First-principles data

1. bare Al(111) surface, ordered monolayer of the sulfonic acid C10H5F17O3S (R-SO3H → RSO3* + ½ H2, R = 1H,1H,2H,2H-perfluorodecyl), coverage 2.42 molecules nm⁻², 1 per surface cell: rev-vdW-DF2 (remark: not checked against measurements) work function of the uncoated surface 4.26 eV
2. bare θ-TaN(0001), ending in Ta, ordered monolayer of the thiol C4H10S (R-SH → RS* + ½ H2, R = butyl), coverage 5.38 molecules nm⁻², 2 per surface cell: r2SCAN+rVV10 on rev-vdW-DF2 geometries (remark: not checked against measurements) work function of the uncoated surface 5.24 eV
3. bare Cu(100) surface, ordered monolayer of the phosphonic acid C11H23O3P (R-PO(OH)2 → RPO3H* + ½ H2, R = undec-10-enyl), coverage 4.51 molecules nm⁻², 2 per surface cell: optB88-vdW on rev-vdW-DF2 geometries (remark: not checked against measurements; noisy by about 0.05 eV) work function of the uncoated surface 4.85 eV
4. bare Ir(111) surface, ordered monolayer of the amine C10H6F17N (R-NH2 → RNH2*, R = 1H,1H,2H,2H-perfluorodecyl), coverage 2.62 molecules nm⁻², 1 per surface cell: rev-vdW-DF2 (remark: not checked against measurements) work function of the uncoated surface 5.79 eV
5. bare Ag(111), ordered monolayer of the thiol C12H23F3S (R-SH → RS* + ½ H2, R = 12,12,12-trifluorododecyl), 3.97 molecules per nm², 2 per cell: optB88-vdW on rev-vdW-DF2 geometries (remark: not checked against measurements; noisy by about 0.05 eV) work function of the uncoated surface 4.81 eV
6. bare Ru(0001) surface, ordered monolayer of the phosphonic acid C18H39O3P (R-PO(OH)2 → RPO3* + H2, R = octadecyl), coverage 3.17 molecules nm⁻², 1 per surface cell: optB88-vdW on rev-vdW-DF2 geometries (remark: not checked against measurements; noisy by about 0.05 eV) work function of the uncoated surface 5.32 eV
7. bare Ta(110) surface, ordered monolayer of C6H6O (R-OH → RO* + ½ H2, R = phenyl), coverage 3.72 molecules nm⁻², 2 per surface cell: r2SCAN+rVV10 on rev-vdW-DF2 geometries (remark: not checked against measurements) work function of the uncoated surface 5.02 eV